First-principles data

Task: estimate the GFN1-xTB (tight binding) result for Pb3ZnTe4 (R-3m).
Answer: modulus of rigidity (Hill average) 21.69 GPa, Young's modulus (Voigt–Reuss–Hill average) 59.53 GPa, elastic modulus C11 97.99 GPa, elastic modulus C12 61.67 GPa, elastic modulus C13 69.33 GPa and elastic modulus C33 107.9 GPa